DFT results

Within PBE+D3(BJ), monoclinic Se (C2/m) is found to have a min. NN distance for Se of 2.650 Å.